Computed values

tetragonal ordered Ti2Sn0.5Ge0.5AsTe2 (I-42m, #121)
functional: rVV10
lowest optical phonon frequency at Γ (imaginary shown as negative): 66.20 cm^-1